Calculated properties

formula & symmetry & functional & mean distance from Sc to its 14 nearest neighbours [Å] & mean distance from Zr to its 14 nearest neighbours [Å] \\
\hline
Zr$_{3}$ScAg$_{4}$Ga$_{4}$ & C2/m & r²SCAN & 3.065 & 3.046 \\